Calculations on interstitial tantalum (Taᵢ) in baddeleyite-type hafnium dioxide (total magnetic moment 1 μB for q = +2 and 0 μB for q = +1) with DD-r2SCAN (remark: the host also self-traps holes; such values missed their lab check) yield an emission width at 0 K (hole capture at charge +1) of 0.46 eV.
Calculations on Ti on Si's site in 4H-SiC [P63mc] (on the quasi-cubic site of Si, net spin 0 μB at charge 0 and 1 μB at charge -1) with HISS (remark: such values missed their lab check) yield an emission width at 0 K (hole capture at charge -1) of 0.45 eV.